Calculated properties

Crystal & Symmetry & Method & Mean atomic volume [Å³ per atom] \\
\hline
CrFeYSi$_2$ & I$\bar{4}$m2, No. 119 & PET-OMat-S (machine-learned potential) & 15.7 \\
Zn2GaPN4 & Pmn21 & r2SCAN+D3(BJ)-ATM & 10.5 \\
LaAsS & Pnma, No. 62 & r²SCAN & 24.1 \\
CdAt$_2$ & R$\bar{3}$m, No. 166 & HSE06+D3 & 39.8 \\
Ga$_6$In$_6$As$_{11}$P & Amm2, No. 38 & r²SCAN & 26.6 \\
Pd$_6$LaSb & P4/mmm, No. 123 & GGA-PBEsol & 16.9 \\
ordered Na$_{0.125}$Li$_{0.875}$O & Imm2, No. 44 & GGA-PBEsol & 10.2 \\
Fr2KYBr6 & Fm-3m & r²SCAN & 41.0 \\